DFT results

DFT-r2SCAN gives nickel incorporated on the lead sublattice (NiPb) in alpha-PbO2 (space group Pbcn) (1 in 8) a theoretical HOMO-LUMO gap of 0.000 eV. DFT-HSE06 predicts that CaBi2F8 (space group I4/mmm) has a V/N of 15.9 Å^3/atom.